Calculated properties

r2SCAN+rVV10 on rev-vdW-DF2 geometries run on clean Ru(0001), ordered monolayer of the phosphonic acid C4H11O3P (R-PO(OH)2 → RPO3H* + ½ H2, R = butyl) (remark: this kind of calculation missed its lab check) finished: packing density with the lowest energy per molecule (out of 3.17, 3.97 and 4.54) = 4.54 molecules/nm²
BEEF-vdW on rev-vdW-DF2 geometries run on bare Pt(111), ordered monolayer of the thiol C8H18S (R-SH → RS* + ½ H2, R = octyl) (remark: this kind of calculation missed its lab check) finished: packing density with the lowest energy per molecule (out of 3.75, 4.28 and 5) = 3.75 molecules/nm²